Simulation summary

Formula; Symmetry; System; Theory; Remark; Result
the gas-phase reaction GaCl2(acac) → GaCl(acac) + Cl; -; acac: acetylacetonato; a collision-limit estimate on ωB97M-V//PBE0-D3(BJ); not checked against measurements; "log10 of an upper bound on the high-pressure rate constant in s⁻¹ (200 °C) -30.9; log10 of an upper bound on the high-pressure rate constant in s⁻¹ (300 °C) -22.5; log10 of an upper bound on the high-pressure rate constant in s⁻¹ (400 °C) -16.5"
the gas-phase dissociation Pt(CO)2(OH2)⁻ (in loosely held pieces) → Pt(CO)2⁻ + H2O; -; -; ωB97M-V//ωB97X-D3(BJ); not checked against measurements; dissociation energy at 0 K 0.43 eV
substitutional Al on the Si sublattice at the (211) twin boundary in C11b MoSi2; -; segregation site: most open Si, boundary area per solute atom = 0.85 nm²; DFT-r2SCAN; not checked against measurements; segregation energy from a substitutional site in bulk MoSi2 (negative if bound) -0.67 eV
Cl at the Cu(111)/N-terminated wurtzite AlN(000-1) coincidence interface; -; solute coverage 1 atom per 0.72 nm², 13:9 coincidence cell, 13.9° rotation, AlN strained -2.2% and -2.2%; RPBE; "the same calculation in r2SCAN missed its lab check; an idealized interface, with no sites tried inside the AlN; the fracture surfaces are metastable; the conductor would break within itself first"; Rice-Wang change in the work of separation per solute atom (negative if embrittling) (solute on the Cu fracture surface) -2.57 eV
Ir; Fm-3m; Au on Ir's site at the top of the slip by 1/6[11-2] on (111); DFT-r2SCAN; -; "Bader charge of Au (on the site nearest the fault plane) -0.13 e; distance from Au to its nearest atom (on the site nearest the fault plane) 2.723 Å; Bader charge of Au (far from the fault) -0.12 e; distance from Au to its nearest atom (far from the fault) 2.76 Å; relaxation volume (far from the fault) 2.9 Å³"
gas-phase dissociative electron attachment e⁻ + TaF4(SMe) → TaF3(SMe) + F⁻; -; -; ωB97M-V//ωB97X-D3(BJ); not checked against measurements; thermochemical threshold energy at 0 K 2.57 eV
magnesium oxide; -; hydrogen interstitial neighboring the hydrogen interstitial (H_i–H_i), charge +1, spin 1/2, about D2h symmetry, nucleus: O with 6 Mg at 2.09 to 2.11 Å, 2.75 Å from the atom with the most spin, mean of 2 alike; r2SCAN on HSE06 geometries; this charge is never the stable one; "quadrupole coupling eQVzz/h of ¹⁷O 0.36 MHz; net spin on the atom (in its Voronoi cell) 0.011 electrons"
InGaZnO4 (amorphous, quench rate = 270 K/ps); -; "Zn atom (bonded to 4 O; 3.76 Å from the defect) at interstitial H (charge -1; as H on metal; nearest metals Zn at 1.6 Å, Ga at 2.4 Å, Ga at 2.6 Å, Zn at 3.3 Å and Zn at 3.4 Å)"; HSE06 on r2SCAN geometries; "such values missed their lab check; a learned potential made the glass; usually not the lowest form at this charge; includes a lasting rearrangement of the glass"; quadrupole coupling C_Q of ⁶⁷Zn -26.4 MHz
gas-phase reaction Ta(OH)5 → Ta(OH)4 + OH; -; -; ωB97M(2)//PBE0-D3(BJ); not checked against measurements; bond dissociation enthalpy at 298 K 475.1 kJ/mol
cubic copper; No. 225; jump of one solute Fe atom into a neighboring Cu vacancy, 2.53 Å hop along (0, 0.5, 0.5) in fractional coordinates; RPBE; not checked against measurements; energy barrier 0.65 eV
monoclinic HfO2(001) between Ti3AlC(001) electrodes; -; "Al atom (bonded to 8 Ti at 2.69 to 2.86 Å and 1 Hf at 3.00 Å; in the electrode's outer plane) in a stack"; PBEsol ΔSCF on r2SCAN geometries; "atoms' shifts narrowly missed their lab check; one small model of the interface; the stack's own moments are left out"; core-level Al 2p binding energy (from the Fermi level, calibrated to one measured line) 71.92 eV
H replacing O in the Pt(111)/m-HfO2(010)/Pt(111) MIM stack; -; 1.7 Å from the terminating plane of the electrode at interface 1, local bonding 2 Hf + 1 Pt, density per area 9.4×10¹³ cm⁻²; LAK; "one site in one model; run without spin; only its sign was checked against measurements"; shift of the electron barrier (positive if the effective work function rises) -0.28 eV
Ca and Ti co-doped wurtzite Al0.67Sc0.33N (2.08% and 2.08% of cation sites, respectively); -; cell and ions relaxed to zero stress, single Al30Sc16TiCaN48 SQS cell; r2SCAN+rVV10; this method missed its lab check; "optical permittivity perpendicular to c 5.08; optical permittivity along c 5.34"
hexagonal ruthenium; No. 194; free-standing 1.21 nm diameter [2-1-10] nanowire, 23 atoms per period; RPBE on rescaled r2SCAN geometries; "functionals differ widely on its moments; its moments gain little, and may vanish with more k-points"; density of states at the Fermi level 1.31 states/(eV atom)
aluminum nitride; -; zirconium atom occupying an aluminum lattice site (ZrAl), net magnetization 0 μB (q = +1), 1 μB (q = 0); DFT-HSE06; "the carrier changes its orbital on the way; such barriers missed their lab check, and real ones can be far lower"; Marcus capture barrier (electron capture at charge +1) 0.02 eV
amorphous SiO2 with 4.1 OH per nm²; -; "reaction O-H* + Ru(chd)(CO)3 → O-Ru(CO)3(chd·H)* (Ru(chd)(CO)3 = tricarbonyl(1,3-cyclohexadiene)ruthenium) at a full inhibitor layer of butylphosphonic acid (bound by BuPO3H2 + OH* → PC4H10O3* + H2O; 3.4 per nm²), less one molecule per cell,, 1.45 nm² cell, gas at 10 Pa"; transition-state theory on r2SCAN+rVV10; "not checked against measurements; one patch of a glass that a learned potential made; the slab has a lower form; with estimated vibrations"; "log10 of the prefactor of the reaction from the adsorbed state in s⁻¹ (250 °C) 12.5; log10 of the rate constant of the reaction from the adsorbed state in s⁻¹ (250 °C) -12.3"